We ran r2SCAN+SOC on a Vac_Br[0] center in La5Sn3Br (space group P63/mcm) (supercell of 36 atoms) and found that its mean density of states in a window of roughly ±0.4 eV centred on EF is 0.817 states/eV per atom.